Relaxed structures from a DFT study of P on N's site at the threading edge (a-type) dislocation in AlN (P63mc)

They can include metastable forms and reference structures, such as a clean host or a free molecule. Learned potentials proposed many of the starting structures, and made any amorphous part.

The defect in the dipole's cell (Al340N339P), relaxed in r2SCAN:
680
Lattice="26.4386 0 -0.0002 1.6211 26.9622 -0.0001 0 0 9.9566" pbc="T T T"
Al 4.453 16.87 0.001
Al 10.495 16.973 0
Al 20.934 19.046 0
Al 23.443 19.024 0.003
Al 20.383 21.892 0.012
Al 23.935 21.868 0.007
N 8.982 9.049 1.821
N 22.188 16.234 1.841
N 7.463 16.934 1.776
N 5.839 19.661 1.78
N 9.024 19.706 1.78
N 18.92 0.213 1.898
N 22.183 0.187 1.897
N 15.629 0.348 1.899
N 25.472 0.27 1.897
N 2.363 0.421 1.898
N 12.307 0.543 1.899
N 5.695 0.585 1.899
N 9 0.648 1.901
N 20.567 2.839 1.894
N 0.637 2.941 1.896
N 17.326 2.91 1.896
N 23.804 2.851 1.894
N 3.955 3.099 1.898
N 14.038 3.062 1.898
N 7.323 3.296 1.901
N 10.682 3.276 1.901
N 19.007 5.527 1.892
N 22.188 5.493 1.89
N 25.379 5.534 1.892
N 15.804 5.638 1.897
N 2.166 5.652 1.897
N 12.529 5.839 1.905
N 5.463 5.862 1.905
N 8.985 6.235 1.931
N 20.659 8.194 1.882
N 23.725 8.194 1.882
N 17.614 8.287 1.883
N 26.778 8.289 1.883
N 3.334 8.47 1.879
N 14.626 8.464 1.881
N 11.753 8.73 1.857
N 6.206 8.751 1.856
N 22.191 10.887 1.873
N 19.21 10.957 1.875
N 25.175 10.953 1.875
N 1.68 11.14 1.877
N 16.272 11.142 1.878
N 4.584 11.374 1.87
N 13.37 11.373 1.873
N 7.484 11.611 1.857
N 10.479 11.607 1.856
N 20.716 13.61 1.864
N 23.664 13.605 1.864
N 17.808 13.818 1.875
N 26.576 13.808 1.873
N 3.048 14.041 1.877
N 14.9 14.044 1.876
N 5.979 14.227 1.871
N 11.974 14.242 1.872
N 8.981 14.295 1.871
N 19.332 16.474 1.867
N 25.047 16.455 1.865
N 1.506 16.705 1.877
N 16.435 16.719 1.878
N 4.46 16.894 1.89
N 13.49 16.897 1.878
N 10.485 16.992 1.889
N 20.902 19.135 1.854
N 23.472 19.12 1.854
N 18.078 19.377 1.875
N 26.285 19.355 1.873
N 2.816 19.528 1.882
N 15.113 19.545 1.88
N 12.075 19.651 1.883
N 23.922 21.839 1.904
N 20.403 21.859 1.904
N 17.043 22.092 1.898
N 27.301 22.054 1.896
N 4.132 22.222 1.893
N 7.374 22.301 1.904
N 10.593 22.331 1.891
N 13.797 22.252 1.892
N 22.166 24.479 1.902
N 25.484 24.548 1.901
N 18.85 24.593 1.902
N 2.383 24.725 1.896
N 15.526 24.795 1.898
N 5.702 24.874 1.896
N 12.246 24.936 1.895
N 8.978 24.957 1.896
Al 7.443 18.772 2.123
Al 22.182 20.664 2.37
Al 25.705 21.086 2.448
Al 18.934 2.02 2.474
Al 22.186 1.992 2.474
Al 25.454 2.069 2.475
Al 2.325 2.216 2.476
Al 15.657 2.153 2.475
Al 5.666 2.39 2.476
Al 12.333 2.351 2.476
Al 9 2.465 2.475
Al 20.589 4.636 2.476
Al 23.791 4.647 2.477
Al 0.577 4.734 2.478
Al 17.382 4.707 2.477
Al 3.851 4.888 2.48
Al 14.133 4.857 2.48
Al 7.221 5.091 2.497
Al 10.789 5.068 2.502
Al 19.105 7.322 2.48
Al 22.191 7.287 2.479
Al 25.282 7.329 2.48
Al 1.908 7.444 2.482
Al 16.052 7.433 2.482
Al 4.901 7.628 2.484
Al 13.064 7.611 2.484
Al 7.72 7.93 2.492
Al 10.232 7.911 2.489
Al 20.682 9.983 2.478
Al 23.702 9.983 2.478
Al 17.686 10.082 2.479
Al 26.702 10.083 2.479
Al 3.212 10.268 2.477
Al 14.742 10.265 2.478
Al 6.113 10.524 2.473
Al 11.844 10.51 2.473
Al 8.981 10.748 2.471
Al 19.209 12.739 2.476
Al 22.189 12.663 2.475
Al 25.171 12.735 2.476
Al 1.661 12.937 2.476
Al 16.286 12.941 2.476
Al 4.57 13.161 2.472
Al 13.378 13.165 2.475
Al 7.495 13.361 2.476
Al 10.466 13.359 2.474
Al 20.702 15.372 2.472
Al 23.671 15.365 2.472
Al 17.812 15.61 2.474
Al 26.567 15.598 2.474
Al 3.036 15.836 2.481
Al 14.909 15.839 2.476
Al 5.992 16.011 2.466
Al 11.966 16.019 2.482
Al 8.967 16.075 2.467
Al 22.182 17.964 2.453
Al 24.949 18.237 2.467
Al 19.419 18.261 2.467
Al 1.387 18.499 2.474
Al 16.542 18.515 2.476
Al 4.388 18.692 2.468
Al 13.564 18.684 2.474
Al 10.512 18.786 2.467
Al 18.634 21.114 2.45
Al 2.554 21.301 2.465
Al 15.365 21.321 2.467
Al 5.774 21.416 2.461
Al 12.171 21.437 2.47
Al 8.993 21.461 2.463
Al 23.837 23.64 2.463
Al 20.49 23.66 2.463
Al 27.197 23.839 2.469
Al 17.141 23.882 2.47
Al 4.074 24.008 2.47
Al 13.854 24.044 2.472
Al 7.356 24.096 2.478
Al 10.608 24.123 2.471
Al 22.168 26.298 2.471
Al 18.873 26.403 2.471
Al 25.462 26.356 2.472
Al 2.348 26.517 2.473
Al 15.554 26.597 2.472
Al 5.68 26.67 2.474
Al 12.257 26.738 2.473
Al 8.978 26.759 2.474
N 7.69 7.832 4.343
N 10.266 7.819 4.343
N 8.983 10.711 4.33
N 10.475 13.316 4.349
N 20.689 15.341 4.347
N 23.679 15.335 4.346
N 22.176 17.903 4.31
N 19.416 18.224 4.346
N 24.941 18.198 4.344
P 7.442 18.778 4.338
N 18.933 2.039 4.385
N 22.187 2.012 4.384
N 25.454 2.096 4.384
N 2.326 2.247 4.386
N 15.654 2.177 4.387
N 5.67 2.42 4.391
N 12.328 2.38 4.391
N 8.999 2.49 4.391
N 20.591 4.648 4.38
N 17.386 4.72 4.382
N 23.79 4.662 4.38
N 0.573 4.752 4.381
N 3.846 4.91 4.386
N 14.137 4.875 4.387
N 7.233 5.121 4.394
N 10.769 5.102 4.394
N 19.111 7.319 4.372
N 22.191 7.288 4.372
N 25.277 7.328 4.371
N 1.891 7.434 4.369
N 16.067 7.421 4.37
N 4.868 7.6 4.363
N 13.097 7.582 4.364
N 20.679 9.972 4.366
N 23.703 9.973 4.365
N 17.681 10.065 4.366
N 26.706 10.068 4.366
N 3.213 10.242 4.365
N 14.739 10.242 4.366
N 6.115 10.489 4.354
N 11.846 10.474 4.355
N 22.188 12.647 4.358
N 19.196 12.717 4.36
N 25.182 12.714 4.36
N 1.671 12.914 4.365
N 16.274 12.917 4.365
N 4.568 13.119 4.359
N 13.369 13.141 4.364
N 7.503 13.324 4.354
N 17.802 15.585 4.361
N 26.574 15.573 4.361
N 3.039 15.817 4.369
N 14.903 15.818 4.367
N 5.959 15.923 4.36
N 9.008 15.991 4.36
N 11.965 16.003 4.367
N 1.348 18.48 4.365
N 16.558 18.496 4.368
N 4.299 18.686 4.372
N 13.597 18.672 4.369
N 10.598 18.785 4.371
N 22.176 20.721 4.421
N 18.648 21.121 4.394
N 25.683 21.096 4.394
N 2.528 21.321 4.387
N 15.381 21.33 4.386
N 5.72 21.504 4.381
N 9.041 21.549 4.379
N 12.19 21.454 4.382
N 20.488 23.686 4.39
N 23.835 23.665 4.39
N 17.141 23.906 4.388
N 27.192 23.869 4.387
N 4.06 24.06 4.382
N 7.357 24.123 4.386
N 13.857 24.068 4.385
N 10.622 24.169 4.38
N 22.167 26.319 4.389
N 18.87 26.428 4.389
N 25.462 26.383 4.387
N 2.346 26.557 4.385
N 15.55 26.625 4.388
N 5.683 26.703 4.387
N 8.979 26.787 4.387
N 12.259 26.771 4.387
Al 12.541 5.845 4.94
Al 5.447 5.87 4.939
Al 8.981 6.29 4.861
Al 8.982 8.985 4.943
Al 18.917 0.237 4.963
Al 22.184 0.212 4.963
Al 25.473 0.303 4.963
Al 15.625 0.376 4.962
Al 2.364 0.454 4.962
Al 5.696 0.613 4.961
Al 12.306 0.572 4.961
Al 9 0.671 4.96
Al 17.325 2.93 4.962
Al 20.568 2.858 4.963
Al 23.805 2.874 4.962
Al 0.637 2.967 4.961
Al 3.954 3.126 4.959
Al 14.038 3.087 4.959
Al 7.322 3.322 4.953
Al 10.681 3.304 4.953
Al 19.011 5.536 4.961
Al 22.188 5.504 4.962
Al 25.375 5.546 4.961
Al 15.815 5.647 4.957
Al 2.154 5.663 4.956
Al 20.659 8.191 4.965
Al 23.724 8.192 4.965
Al 17.617 8.279 4.965
Al 26.774 8.283 4.965
Al 14.634 8.447 4.965
Al 3.326 8.453 4.965
Al 6.211 8.711 4.957
Al 11.751 8.692 4.956
Al 19.203 10.942 4.967
Al 22.191 10.876 4.966
Al 25.181 10.94 4.966
Al 1.688 11.121 4.964
Al 16.263 11.122 4.965
Al 4.591 11.34 4.964
Al 13.36 11.348 4.963
Al 7.495 11.568 4.963
Al 10.474 11.564 4.963
Al 20.708 13.589 4.966
Al 23.669 13.584 4.966
Al 17.795 13.795 4.964
Al 26.586 13.786 4.964
Al 3.058 14.017 4.963
Al 14.888 14.02 4.965
Al 5.973 14.161 4.963
Al 9.002 14.232 4.961
Al 11.965 14.218 4.964
Al 22.185 16.204 4.961
Al 19.328 16.444 4.962
Al 25.047 16.426 4.962
Al 1.504 16.685 4.966
Al 16.433 16.696 4.966
Al 4.465 16.879 4.957
Al 13.49 16.88 4.967
Al 10.483 16.982 4.956
Al 20.932 19.046 4.979
Al 23.435 19.025 4.982
Al 18.113 19.35 4.974
Al 26.235 19.329 4.974
Al 2.746 19.522 4.969
Al 15.143 19.534 4.972
Al 12.134 19.652 4.966
Al 20.384 21.892 4.99
Al 23.932 21.868 4.986
Al 17.049 22.11 4.969
Al 27.287 22.08 4.97
Al 4.096 22.28 4.964
Al 7.374 22.316 4.956
Al 13.81 22.271 4.968
Al 10.626 22.388 4.963
Al 22.165 24.503 4.965
Al 18.844 24.619 4.965
Al 25.486 24.578 4.965
Al 2.376 24.767 4.965
Al 15.525 24.821 4.964
Al 5.701 24.903 4.963
Al 8.981 24.982 4.962
Al 12.253 24.969 4.964
Al 7.467 16.717 5.066
Al 5.647 19.766 5.072
Al 9.21 19.817 5.069
N 11.753 8.73 6.836
N 6.207 8.75 6.834
N 8.982 9.047 6.799
N 7.484 11.608 6.837
N 10.48 11.604 6.837
N 20.716 13.61 6.843
N 23.663 13.605 6.842
N 5.976 14.218 6.847
N 11.974 14.239 6.85
N 8.984 14.286 6.844
N 22.187 16.234 6.819
N 19.332 16.474 6.845
N 25.045 16.455 6.843
N 4.455 16.887 6.847
N 10.491 16.987 6.846
N 20.901 19.135 6.833
N 23.471 19.12 6.833
N 18.92 0.214 6.877
N 22.183 0.187 6.876
N 15.629 0.349 6.878
N 25.471 0.271 6.876
N 2.362 0.422 6.875
N 12.308 0.544 6.878
N 5.695 0.585 6.877
N 9.001 0.648 6.879
N 20.567 2.839 6.873
N 0.637 2.941 6.874
N 17.326 2.91 6.874
N 23.804 2.852 6.873
N 3.955 3.099 6.876
N 14.039 3.063 6.877
N 7.323 3.296 6.88
N 10.683 3.276 6.879
N 19.007 5.527 6.87
N 22.188 5.493 6.869
N 25.379 5.534 6.87
N 15.804 5.638 6.875
N 2.166 5.652 6.876
N 12.529 5.839 6.883
N 5.462 5.862 6.884
N 8.986 6.235 6.91
N 20.659 8.194 6.861
N 23.725 8.194 6.861
N 17.614 8.287 6.861
N 26.778 8.289 6.861
N 3.334 8.47 6.858
N 14.626 8.464 6.859
N 22.191 10.887 6.852
N 19.21 10.957 6.853
N 25.175 10.953 6.853
N 1.68 11.14 6.856
N 16.272 11.142 6.856
N 4.583 11.372 6.85
N 13.37 11.372 6.85
N 17.808 13.818 6.853
N 26.575 13.808 6.852
N 3.048 14.038 6.854
N 14.9 14.044 6.855
N 1.502 16.707 6.856
N 16.436 16.719 6.856
N 7.463 16.925 6.926
N 13.494 16.899 6.856
N 18.078 19.377 6.854
N 26.282 19.356 6.853
N 2.806 19.528 6.856
N 15.116 19.546 6.86
N 5.833 19.665 6.936
N 9.031 19.711 6.936
N 12.084 19.652 6.858
N 23.922 21.839 6.884
N 20.403 21.859 6.883
N 17.044 22.092 6.876
N 27.3 22.055 6.877
N 4.127 22.228 6.869
N 7.373 22.309 6.861
N 10.599 22.339 6.867
N 13.798 22.253 6.873
N 22.166 24.479 6.88
N 25.484 24.549 6.88
N 18.85 24.593 6.88
N 2.381 24.727 6.875
N 15.527 24.796 6.877
N 5.699 24.875 6.874
N 12.248 24.939 6.875
N 8.981 24.958 6.874
Al 22.181 17.963 7.431
Al 24.947 18.236 7.446
Al 19.419 18.26 7.446
Al 7.442 18.771 7.391
Al 22.181 20.665 7.351
Al 18.634 21.115 7.43
Al 25.704 21.087 7.43
Al 2.554 21.301 7.447
Al 15.366 21.321 7.447
Al 23.837 23.64 7.443
Al 20.489 23.66 7.442
Al 27.197 23.839 7.449
Al 17.141 23.882 7.449
Al 7.356 24.102 7.448
Al 22.168 26.298 7.449
Al 18.934 2.02 7.453
Al 22.186 1.992 7.453
Al 25.454 2.069 7.454
Al 2.325 2.216 7.454
Al 15.657 2.153 7.453
Al 5.666 2.39 7.454
Al 12.333 2.352 7.454
Al 9 2.465 7.454
Al 20.589 4.636 7.455
Al 23.791 4.647 7.455
Al 0.577 4.734 7.456
Al 17.382 4.707 7.456
Al 3.851 4.888 7.458
Al 14.133 4.857 7.458
Al 7.221 5.091 7.476
Al 10.789 5.068 7.48
Al 19.106 7.322 7.458
Al 22.191 7.287 7.457
Al 25.282 7.329 7.458
Al 1.907 7.443 7.461
Al 16.052 7.432 7.461
Al 4.901 7.627 7.463
Al 13.065 7.61 7.463
Al 7.72 7.929 7.472
Al 10.232 7.91 7.468
Al 20.682 9.983 7.457
Al 23.702 9.983 7.456
Al 17.686 10.082 7.458
Al 26.702 10.083 7.457
Al 3.211 10.267 7.457
Al 14.742 10.265 7.456
Al 6.113 10.523 7.454
Al 11.845 10.509 7.453
Al 8.981 10.746 7.451
Al 19.209 12.739 7.455
Al 22.189 12.663 7.453
Al 25.171 12.734 7.454
Al 1.66 12.936 7.454
Al 16.287 12.94 7.454
Al 4.568 13.157 7.456
Al 13.379 13.164 7.453
Al 7.496 13.359 7.456
Al 10.468 13.355 7.458
Al 20.702 15.371 7.451
Al 23.67 15.365 7.45
Al 17.813 15.61 7.453
Al 26.565 15.597 7.452
Al 3.03 15.834 7.451
Al 14.911 15.839 7.454
Al 5.955 15.987 7.471
Al 11.971 16.017 7.452
Al 9.006 16.052 7.47
Al 1.38 18.5 7.457
Al 16.543 18.514 7.455
Al 4.35 18.664 7.468
Al 13.57 18.685 7.457
Al 10.55 18.761 7.468
Al 12.171 21.437 7.451
Al 5.774 21.461 7.466
Al 8.99 21.507 7.466
Al 4.071 24.012 7.453
Al 13.854 24.044 7.452
Al 10.611 24.127 7.454
Al 18.874 26.404 7.45
Al 25.461 26.356 7.451
Al 2.347 26.518 7.453
Al 15.554 26.597 7.452
Al 5.678 26.671 7.451
Al 12.258 26.739 7.453
Al 8.979 26.76 7.452
N 19.11 7.319 9.35
N 22.191 7.287 9.35
N 25.277 7.328 9.35
N 1.892 7.436 9.348
N 16.066 7.421 9.349
N 4.869 7.603 9.342
N 13.095 7.584 9.343
N 7.69 7.836 9.323
N 10.264 7.823 9.322
N 20.679 9.973 9.344
N 23.703 9.973 9.344
N 17.68 10.065 9.345
N 26.708 10.068 9.344
N 3.217 10.248 9.344
N 14.737 10.243 9.345
N 6.117 10.496 9.333
N 11.841 10.481 9.334
N 8.98 10.719 9.308
N 22.188 12.647 9.337
N 19.196 12.718 9.339
N 25.183 12.714 9.338
N 1.675 12.914 9.343
N 16.272 12.917 9.344
N 4.582 13.14 9.342
N 13.365 13.141 9.342
N 7.502 13.346 9.332
N 10.458 13.339 9.333
N 20.689 15.342 9.325
N 23.68 15.335 9.325
N 17.801 15.586 9.34
N 26.577 15.573 9.339
N 3.04 15.814 9.344
N 14.902 15.819 9.345
N 5.963 15.981 9.338
N 9.004 16.049 9.337
N 11.965 16.002 9.342
N 22.181 17.904 9.289
N 19.415 18.224 9.325
N 24.953 18.199 9.323
N 1.378 18.484 9.348
N 16.548 18.497 9.348
N 4.355 18.655 9.345
N 7.442 18.769 9.333
N 10.543 18.755 9.345
N 18.933 2.039 9.364
N 22.187 2.011 9.363
N 25.456 2.093 9.363
N 2.327 2.246 9.364
N 15.653 2.176 9.366
N 5.67 2.419 9.369
N 12.326 2.378 9.37
N 8.999 2.489 9.37
N 20.591 4.648 9.358
N 17.386 4.72 9.36
N 23.79 4.661 9.358
N 0.573 4.752 9.36
N 3.846 4.91 9.365
N 14.136 4.875 9.365
N 7.233 5.122 9.372
N 10.769 5.103 9.372
N 13.568 18.676 9.352
N 22.177 20.721 9.399
N 18.645 21.121 9.373
N 25.691 21.094 9.373
N 2.549 21.31 9.365
N 15.374 21.329 9.365
N 12.169 21.443 9.36
N 5.776 21.468 9.355
N 8.984 21.513 9.353
N 20.487 23.686 9.368
N 23.837 23.665 9.369
N 17.138 23.905 9.366
N 27.198 23.864 9.365
N 4.075 24.034 9.365
N 7.357 24.125 9.362
N 10.608 24.142 9.363
N 13.851 24.062 9.364
N 22.167 26.318 9.368
N 18.869 26.427 9.367
N 25.464 26.38 9.366
N 2.351 26.548 9.365
N 15.548 26.623 9.367
N 5.682 26.702 9.365
N 8.98 26.785 9.365
N 12.254 26.762 9.366
Al 8.98 6.293 9.84
Al 18.917 0.237 9.941
Al 22.185 0.211 9.941
Al 25.476 0.299 9.941
Al 15.623 0.374 9.941
Al 2.365 0.454 9.941
Al 5.697 0.612 9.939
Al 12.303 0.568 9.939
Al 8.999 0.67 9.939
Al 17.325 2.929 9.94
Al 20.568 2.857 9.941
Al 23.806 2.872 9.941
Al 0.637 2.967 9.94
Al 3.955 3.126 9.938
Al 14.037 3.086 9.938
Al 7.323 3.322 9.931
Al 10.681 3.304 9.931
Al 19.011 5.536 9.94
Al 22.189 5.503 9.94
Al 25.375 5.546 9.939
Al 15.814 5.646 9.935
Al 2.155 5.664 9.935
Al 12.541 5.846 9.918
Al 5.447 5.872 9.917
Al 20.659 8.191 9.943
Al 23.724 8.192 9.943
Al 17.617 8.279 9.944
Al 26.775 8.283 9.943
Al 14.633 8.447 9.943
Al 3.327 8.456 9.943
Al 6.21 8.716 9.935
Al 11.75 8.695 9.934
Al 8.981 8.991 9.921
Al 19.203 10.942 9.945
Al 22.191 10.876 9.945
Al 25.182 10.94 9.945
Al 1.689 11.121 9.943
Al 16.262 11.122 9.943
Al 13.358 11.349 9.942
Al 4.595 11.351 9.942
Al 7.494 11.584 9.94
Al 10.468 11.578 9.94
Al 20.708 13.589 9.945
Al 23.67 13.584 9.945
Al 17.794 13.795 9.943
Al 26.589 13.786 9.942
Al 3.061 14.018 9.943
Al 14.885 14.02 9.943
Al 5.989 14.207 9.948
Al 11.962 14.219 9.944
Al 8.983 14.279 9.947
Al 22.187 16.204 9.939
Al 19.328 16.444 9.941
Al 25.049 16.425 9.942
Al 1.506 16.684 9.945
Al 16.431 16.696 9.945
Al 7.465 16.938 9.865
Al 13.488 16.88 9.946
Al 5.848 19.653 9.864
Al 9.011 19.699 9.862
Al 17.045 22.109 9.947
Al 27.3 22.074 9.947
Al 4.132 22.241 9.949
Al 10.591 22.345 9.948
Al 13.796 22.263 9.944
Al 22.166 24.502 9.943
Al 18.843 24.618 9.943
Al 25.49 24.575 9.943
Al 2.386 24.754 9.944
Al 15.521 24.817 9.943
Al 5.702 24.902 9.943
Al 8.98 24.98 9.942
Al 12.243 24.956 9.942
Al 18.109 19.35 9.952
Al 26.252 19.328 9.952
Al 2.8 19.516 9.955
Al 15.127 19.533 9.95
Al 12.08 19.645 9.952
Al 7.373 22.331 9.955
